rock salt lead telluride / revTPSS / Hill-averaged shear modulus GH: 25.30 GPa / modulus of elasticity (Hill average): 63.37 GPa / C11: 120.2 GPa / C12: 3.84 GPa / C44: 13.37 GPa; vs experimental value: shear modulus 22.6 GPa, Young's modulus 54.1 GPa (300 K, from measured sound speeds, ultrasonic pulse-echo), C11 107.95 GPa (altaite, 298 K), C12 7.64 GPa (single crystal, 303.2 K), C44 13 GPa (rock salt, 300 K)
WMoS2Se2, sheet / LDA (VWN) / theoretical direct gap Eg,dir: 1.554 eV
orthorhombic vanadium disulfide (VS2) (Imma, orthorhombic) / PBEsol / atomic volume: 28 Å³/atom
Si3Ge2Sn (P3m1), +2.25% uniaxial strain along [1-100] / GFN1-xTB (tight binding) / atomic volume: 25 Å³/atom
tetragonal NaMnP (P4/nmm, tetragonal), -1.5% biaxial strain in (100), no Poisson relaxation / PBEsol / total magnetic moment per atom: 0.4 μ_B/atom
cubic RbPbI3 (Pm-3m) / r²SCAN / atomic volume: 51 Å³/atom
ferruccite (sodium tetrafluoroborate), +2.4% shear deformation between [010] and [001] / PBEsol / mean NN distance: 1.557 Å / shortest bond length from B to its first coordination sphere: 1.404 Å / longest B–X distance (X = first-shell neighbor): 1.409 Å
BaSrF2I2 (R-3m) / PET-MAD-S 1.6 (machine-learned potential) / Hill-averaged shear modulus GH: 5.71 GPa / modulus of elasticity (Hill average): 15.27 GPa / C11: 41.62 GPa / C12: 16.14 GPa / C13: 5.90 GPa / C33: 17.95 GPa
OsSe2 (Pnnm) / GW (G0W0 from PBEsol) / theoretical direct gap Eg,dir: 0.577 eV
trigonal Mg2STe (P3m1, trigonal) / PBEsol (remark: without LO-TO splitting) / highest-frequency Γ mode without LO–TO splitting: 343 cm-1
lithium-intercalated graphite (LiC6), -1.5% (0001) biaxial strain / PBEsol / lowest q = 0 optical phonon frequency ν_opt (minus sign if imaginary): 236.0 cm-1
InBr3, sheet / PBE0@PBE / theoretical VBM–CBM gap: 5.0 eV